Simulation summary

Calculations on tetragonal La5In3 (I4/mcm, #140) with r2SCAN yield a Bader partial charge averaged over La sites of 1.02 e and a Bader partial charge averaged over In sites of -1.70 e.
Calculations on triclinic Na2Se2O7 (P-1, #2) with r2SCAN yield an elastic constant C44 of 12.9 GPa, an elastic constant C55 of 18.6 GPa, an elastic constant C66 of 15.0 GPa, an elastic constant C14 of 1.9 GPa, an elastic constant C15 of 1.5 GPa and an elastic constant C16 of -3.2 GPa.
With r2SCAN, we obtain for Sc6InGa (P4/mmm) a nearest-neighbour bond length d(Sc–Ga) of 3.11 angstrom, a Sc–Sc nearest-neighbor distance of 3.11 angstrom and a nearest-neighbour bond length d(Sc–In) of 3.15 angstrom.
Calculations on MgHgSe2 (Cm) with r2SCAN+rVV10 yield a bulk modulus of 51 GPa.
With r2SCAN shifted to the HSE06 gap, we obtain for orthorhombic Ca7TiN6 (Ibam, #72) a refractive index in the long-wavelength limit of 2.35, an optical permittivity ε_opt of 5.53, an optical constant n at 589 nm of 2.53, an optical anisotropy Δn in the long-wavelength limit of 0.070, an optical anisotropy Δn (589 nm) of 0.085 and a lowest photon energy with direct absorption coefficient α_dir ≥ 1 μm⁻¹ of 2.70 eV.
Calculations on the Mössbauer signal from 121Sb nuclei in monoclinic BiSb2 (Cm, #8) with r2SCAN+rVV10 yield a mean isomer shift δ with respect to InSb of -2.42 mm/s.
Calculations on tetragonal Ni2PtGe (I4/mcm, #140) with r2SCAN (remark: metallic, and in good metals electrons carry most of the heat) yield a ratio of bulk to shear moduli (K/G) of 2.93, a P-wave velocity V_P of 4.89 km/s, a transverse acoustic velocity of 2.37 km/s, an average acoustic velocity of 2.66 km/s, a Debye temperature of 341 K and a minimum phonon thermal conductivity of 0.99 W m⁻¹ K⁻¹.
With r2SCAN, we obtain for MnPtAu2 (P4/mmm) a Mn 3d PDOS per atom integrated over occupied states of 5.4, a centroid of the occupied Mn 3d PDOS (E_F = 0) of -3.45 eV, a Pt 5d PDOS per atom integrated over occupied states of 9.2, a centroid of the occupied Pt 5d PDOS (E_F = 0) of -3.11 eV, an Au 5d PDOS per atom integrated over occupied states of 9.7 and a centroid of the occupied Au 5d PDOS (E_F = 0) of -4.96 eV.
With r2SCAN+U+rVV10, we obtain for MnAl(HPO4)2(OH)·6H2O (P-1) a band gap pressure coefficient of -5.9 meV/GPa, a calculated derivative of the band gap with respect to ln V of 0.25 eV, a calculated direct-gap volume deformation potential a_V of 0.25 eV, a logarithmic volume derivative of the magnetic moment of 0.00 and an incompressibility K of 42.5 GPa.
Calculations on orthorhombic Tl2MoO2F4 (Ama2, #40) with r2SCAN yield an effective mass of electrons of 8.10 m0.
With r2SCAN+U, we obtain for Cu6CoF12 (P-1) a Cu-3d N(E_F) per eV per Cu atom of 0.96, a Co-3d N(E_F) per eV per Co atom of 0.015 and a F-2p N(E_F) per eV per F atom of 0.078.
Calculations on monoclinic Y4NiTeSe2 (P2/m, #10) with r2SCAN+rVV10 yield a mean imaginary dielectric constant ε₂ due to interband transitions at wavelengths of 800 to 2500 nm of 17.
With r2SCAN, we obtain for hexagonal SrNi4Ga6 (P-6m2, #187) a ratio of absorption cross-section to particle volume for a small sphere suspended in water at wavelengths of 400 to 700 nm of 20 μm²/μm³ and a ratio of absorption cross-section to particle volume for a small sphere suspended in water at wavelengths of 700 to 1350 nm of 3.9 μm²/μm³.
Calculations on hexagonal Hf4AuPN2 (P-6m2, #187) with r2SCAN yield a density of states at the Fermi energy including spin-orbit interaction of 0.26 per eV per atom.
Calculations on orthorhombic NiPd3Sn2 (Ibam, #72) with HSE06 yield a calculated band gap of 0.00 eV.
With HSE06, we obtain for monoclinic Fe2(SO4)3 (P21/c, #14) a calculated direct band gap of 3.69 eV.